Calculated properties

AuGeLaZn<sub>2</sub> (space group I4mm), point defect Pt<sub>Au</sub>, 1 in 5 by r2SCAN => DOS within ~0.4 eV of E<sub>F</sub> 0.365 states/eV per atom
HfVGe (space group P4/nmm), (001) surface, 14.4 Å film by MS0 (remark: doubtful: it includes the strain energy of another functional's geometry) => specific surface energy 2.3 J/m^2
Ga3AlN2P2 (space group R3m), C substituting for N (next to 4 Ga), 12.5% C by HSE06 => DOS within ~0.4 eV of E<sub>F</sub> 0.088 states/eV per atom
ordered TaW<sub>0.5</sub>Mo<sub>2.5</sub>N<sub>4</sub> (space group P3m1) by rev-vdW-DF2 => DOS within ~0.4 eV of E<sub>F</sub> 0.364 states/eV per atom
AlAs<sub>3</sub>Ga<sub>3</sub>N (space group Pm), point defect Al<sub>Ga</sub><sup>0</sup> (site 3 of 3), 32-atom cell, from the pure elements by vdW-DF2 => energy of formation -1.1 eV
GaAl5PAs5 (space group Pmm2), neutral Al-on-As antisite (site 5 of 5), 24-atom cell by r2SCAN (remark: doubtful: the moment doesn't fit the electron count, so bands are partly filled on this k-mesh) => net μ<sub>spin</sub> per cell 1 μ_B, largest atomic spin magnetic moment 0.197 μ_B
Heusler AlCo<sub>2</sub>Ti, point defect Cr<sub>Ti</sub>, 1 in 8 by PBEsol => DOS within ~0.4 eV of E<sub>F</sub> 0.583 states/eV per atom, spin polarization near the Fermi level 47.33 %, net μ<sub>spin</sub> per cell 9.888 μ_B, largest atomic spin magnetic moment 1.967 μ_B
At<sub>3</sub>CsK<sub>2</sub> (space group P-3m1) by PBEsol => elastic tensor component C<sub>13</sub> 8.77 GPa, elastic tensor component C<sub>33</sub> 13.96 GPa, elastic tensor component C<sub>44</sub> 8.49 GPa, Voigt-Reuss-Hill Poisson ratio ν<sub>VRH</sub> 0.300, longitudinal sound velocity v<sub>l</sub> (polycrystalline) 1.898 km s⁻¹, S-wave velocity of the polycrystalline material 1.014 km s⁻¹
GdH<sub>3</sub> (space group P-3c1) by PBEsol (remark: doubtful) => spin polarization near the Fermi level 2.59 %
double perovskite La<sub>2</sub>LiO<sub>6</sub>Sb, (010) facet, 5.7 Å film by r2SCAN => electron affinity (EA) 2.8 eV
Au<sub>5</sub>Pd<sub>2</sub>Zn (space group Pbam), point defect V<sub>Zn</sub><sup>0</sup>, 32-atom cell by PBEsol+DMFT => largest persistent d-electron local moment in the paramagnet 0.008 μ_B, largest instantaneous d-shell moment m<sub>inst</sub> 0.599 μ_B
Ca<sub>3</sub>Ge<sub>4</sub>Ru<sub>4</sub> (space group I-43m), point defect V<sub>Ru</sub><sup>0</sup>, 44-atom cell, from the pure elements by r2SCAN => energy of formation 1.0 eV
AuCuGa2O4 (space group P-6m2) by r2SCAN+D4 => average electron effective mass 0.46 m_0
In5GaTeSe5, neutral Te-on-Se antisite (site 2 of 5) in a sheet, 36-atom cell by HSE12 => electron affinity (EA) 3.8 eV
CdI2-type Br<sub>2</sub>V, free-standing 2D crystal, 4 layers by PBEsol+DMFT (remark: not the ground state) => largest persistent d-electron local moment in the paramagnet 2.992 μ_B, largest instantaneous d-shell moment m<sub>inst</sub> 3.076 μ_B
LaN<sub>3</sub>Zn<sub>3</sub> (space group P6<sub>3</sub>/mmc), point defect V<sub>Zn</sub><sup>0</sup> (3-fold site), 42-atom cell by DD-RSH-CAM => calculated energy of the lowest unoccupied state relative to the highest occupied state 0.642 eV, net μ<sub>spin</sub> per cell 1.999 μ_B, largest atomic spin magnetic moment 0.502 μ_B
AgBr<sub>3</sub>ClCs<sub>2</sub>Li (space group P4mm) by vdW-DF-cx (remark: doubtful: it includes the strain energy of another functional's geometry) => mixing energy relative to Cs<sub>2</sub>LiAgBr<sub>4</sub> and Cs<sub>2</sub>LiAgCl<sub>4</sub> in the P4mm structure 3.129 meV per atom
PtRhSr<sub>6</sub> (space group P-31c), point defect Pt<sub>i</sub><sup>0</sup>, 32-atom cell by r2SCAN => DOS within ~0.4 eV of E<sub>F</sub> 0.561 states/eV per atom
ordered In<sub>0.5</sub>Ga<sub>0.5</sub>Se (space group Imm2), free-standing 2D crystal, 1 layer by HSE06+D3 => electron affinity (EA) 3.8 eV
In<sub>5</sub>LaRh<sub>6</sub> (space group Cmmm) by PBEsol => Debye temperature from elastic wave velocities 274.9 K
MgScPd4Ga2 (space group R-3m) by PBEsol => enthalpy of formation -0.8 eV atom⁻¹
Al<sub>3</sub>CuNi<sub>4</sub> (space group P4/mmm), (110) facet, 10.2 Å film by r2SCAN => specific surface energy 1.8 J/m^2
ordered K<sub>0.5</sub>Na<sub>0.5</sub>CdSb (space group P-3m1), point defect Sr<sub>K</sub>, 1 in 4 by HSE06 => energy of substitution -0.4 eV
ordered In<sub>0.6</sub>Al<sub>0.4</sub>P<sub>0.2</sub>As<sub>0.8</sub> (space group Imm2) by PBEsol => average electron effective mass 0.05 m_0
Au<sub>3</sub>Mn, thin (100)-oriented layer, about 8 Å thick, with Cu for the outermost Au by HSE06 => work function 3.7 eV
K<sub>2</sub>NbO<sub>6</sub>Ti (space group P4mm), point defect V<sub>K</sub><sup>0</sup> (site 1 of 2), 30-atom cell by r2SCAN => DOS within ~0.4 eV of E<sub>F</sub> 0.339 states/eV per atom, spin polarization near the Fermi level -78.19 %, net μ<sub>spin</sub> per cell 3.989 μ_B, largest atomic spin magnetic moment 0.548 μ_B
In<sub>2</sub>IrLa (space group Cmcm), (010) facet, 10.2 Å film by HSE06 => calculated electronic band gap 0.0 eV
Y4Ga3Au (space group Cm) by PBEsol => DOS within ~0.4 eV of E<sub>F</sub> 0.923 states/eV per atom
MAX-phase V2GaC, Y_V center, 6.25% Y-doped by r2SCAN => a 2.955 Å, unit-cell parameter c 12.97 Å, mean dopant-site bond length (CN = 3) 2.313 Å, per-atom volume change ΔV/V<sub>0</sub> 4.039 %
Ag<sub>3</sub>RbTe<sub>2</sub> (space group C2/m), (110) facet, 8.7 Å film by TM => calculated electronic band gap 1.0 eV
Cr<sub>3</sub>Mo<sub>5</sub>N<sub>8</sub> (space group Pmm2), point defect V<sub>Cr</sub><sup>0</sup> (site 2 of 2), 32-atom cell, from the pure elements by PBEsol (remark: doubtful: the cells may be in different spin or electronic states, so their differences needn't come from the stated change) => energy of formation 1.6 eV
AuCd-type NbPt, (100) facet, 6.9 Å film by r2SCAN => mean nearest-neighbour (NN) spacing 2.739 Å, geometric slab thickness excluding atomic radii 4.542 Å, minimum nearest-neighbour distance 2.738 Å